DFT results

Within r2SCAN+rVV10, a neutral Se vacancy (site 2 of 3) in Sn2SSe3 (P3m1) (24-atom cell, from the pure elements) (remark: doubtful: it includes the strain energy of another functional's geometry) is found to have an energy of formation of 1.64 eV.
A (11-20) film of AlSb (about 11 Å thick, with P for the outermost Sb) was studied in PBEsol, where its VBM depth below vacuum equals 5.39 eV.